Computed values

r2SCAN+rVV10 run on manganese iron sulfide (Mn₅Fe₂S₈) (space group C2) finished: energy above the convex hull of competing phases = 36 meV/atom
DFT-r2SCAN run on LiMoNF₅ (space group P1̄) finished: ρ = 3.04 g/cm3, energy above the convex hull of competing phases = 9 meV/atom, cohesion energy = 4.53 eV/atom
DFT-r2SCAN run on Hf-Pd compound HfPd₂ (space group I4/mmm) finished: volume per atom = 17 Å^3/atom
r2SCAN+U run on BaFe2O6 (space group P-31m) finished: magnetic moment = 0.0 μB/atom